Calculated properties

Within binary-encounter-Bethe (BEB) theory on Hartree-Fock orbitals with an ωB97M-V threshold, gaseous Ga(tBu)2 (name: bis(tert-butyl)gallium) (remark: this method missed its lab check) is found to have a peak electron-impact TICS of 24.9 Å².
gaseous ZrCl2(OiPr) (name: dichloro(isopropoxo)zirconium) was studied in binary-encounter-Bethe (BEB) theory on G0W0 levels//ωB97X-D3(BJ) (remark: not checked against measurements), where its peak electron-impact TICS equals 21.9 Å² and its electron energy at the ionization cross section maximum equals 72 eV.
Within binary-encounter-Bethe (BEB) theory on G0W0 levels//ωB97X-D3(BJ), gaseous RhMeCl (name: chloro(methyl)rhodium) (remark: not checked against measurements) is found to have a peak electron-impact TICS of 13.9 Å² and an electron energy at the ionization cross section maximum of 72 eV.
gaseous Ti(NH2)2(NMe2)2 (name: diamidobis(dimethylamido)titanium) was studied in binary-encounter-Bethe (BEB) theory on G0W0 levels//ωB97X-D3(BJ) (remark: not checked against measurements), where its peak electron-impact TICS equals 28.2 Å² and its electron energy at the ionization cross section maximum equals 74 eV.
Within binary-encounter-Bethe (BEB) theory on G0W0 levels//ωB97X-D3(BJ), gaseous OsO4 (name: osmium tetroxide) (remark: not checked against measurements) is found to have a peak electron-impact TICS of 9.98 Å² and an electron energy at the ionization cross section maximum of 98 eV.
Within binary-encounter-Bethe (BEB) theory on Hartree-Fock orbitals with an ωB97M-V threshold, gaseous AlCl3(NH3) (name: amminetrichloroaluminium) (remark: this method missed its lab check) is found to have a peak electron-impact TICS of 14.6 Å².
gaseous CrO2F (name: fluorodioxochromium) was studied in binary-encounter-Bethe (BEB) theory on G0W0 levels//ωB97X-D3(BJ) (remark: not checked against measurements), where its peak electron-impact TICS equals 7.34 Å² and its electron energy at the ionization cross section maximum equals 108 eV.
gaseous GaHI2 (name: hydridodiiodogallium) was studied in binary-encounter-Bethe (BEB) theory on Hartree-Fock orbitals with an ωB97M-V threshold (remark: this method missed its lab check), where its peak electron-impact TICS equals 13.5 Å².
gaseous AsH (name: arsenic monohydride) was studied in binary-encounter-Bethe (BEB) theory on Hartree-Fock orbitals with an ωB97M-V threshold (remark: this method missed its lab check), where its peak electron-impact TICS equals 4.82 Å².
Within binary-encounter-Bethe (BEB) theory on Hartree-Fock orbitals with an ωB97M-V threshold, gaseous CCl2Br2 (name: dibromodichloromethane) (remark: this method missed its lab check) is found to have a peak electron-impact TICS of 15.1 Å².
gaseous ZnMe(iPr) (name: isopropyl(methyl)zinc) was studied in binary-encounter-Bethe (BEB) theory on Hartree-Fock orbitals with an ωB97M-V threshold (remark: this method missed its lab check), where its peak electron-impact TICS equals 14.2 Å².
gaseous GaMe(nPr) (name: methyl(propyl)gallium) was studied in binary-encounter-Bethe (BEB) theory on G0W0 levels//ωB97X-D3(BJ) (remark: this method missed its lab check), where its peak electron-impact TICS equals 16.0 Å².